Computed values

## amorphous germanium-selenium (6 at.% Ge and 94 at.% Se)
r2SCAN with HSE06's shift results
remark: a learned potential made the glass
RI at 1550 nm: 2.602

## amorphous antimony-tellurium-selenium (17 at.% Sb, 51 at.% Te and 32 at.% Se)
r2SCAN with HSE06's shift results
remark: a learned potential made the glass
RI at 1550 nm: 4.478

## amorphous As22Se40Te38
r2SCAN with HSE06's shift results
remark: a learned potential made the glass
RI at 1550 nm: 3.785

## amorphous phosphorus-selenium (14 at.% P and 86 at.% Se)
r2SCAN with HSE06's shift results
remark: a learned potential made the glass
RI at 1550 nm: 2.770

## amorphous arsenic-tellurium-selenium (29 at.% As, 27 at.% Te and 44 at.% Se)
r2SCAN with HSE06's shift results
remark: a learned potential made the glass
RI at 1550 nm: 3.335

## amorphous Ge45Sb11Se29Te15
r2SCAN with HSE06's shift results
remark: a learned potential made the glass
RI at 1550 nm: 4.426

## amorphous germanium-silicon-antimony-tellurium (22 at.% Ge, 9 at.% Si, 5 at.% Sb and 64 at.% Te)
r2SCAN with HSE06's shift results
remark: a learned potential made the glass
RI at 1550 nm: 4.206

## amorphous germanium-arsenic-selenium (13 at.% Ge, 47 at.% As and 40 at.% Se)
r2SCAN with HSE06's shift results
remark: a learned potential made the glass
RI at 1550 nm: 3.078

## amorphous germanium-antimony-selenium (38 at.% Ge, 11 at.% Sb and 51 at.% Se)
r2SCAN with HSE06's shift results
remark: a learned potential made the glass
RI at 1550 nm: 3.409

## amorphous gallium-antimony-tellurium-selenium (24 at.% Ga, 40 at.% Sb, 26 at.% Te and 10 at.% Se)
r2SCAN with HSE06's shift results
remark: a learned potential made the glass
RI at 1550 nm: 4.501

## amorphous antimony-tellurium-selenium (22 at.% Sb, 65 at.% Te and 13 at.% Se)
r2SCAN with HSE06's shift results
remark: a learned potential made the glass
RI at 1550 nm: 4.769

## amorphous germanium-selenium (31 at.% Ge and 69 at.% Se)
r2SCAN with HSE06's shift results
remark: a learned potential made the glass
RI at 1550 nm: 2.465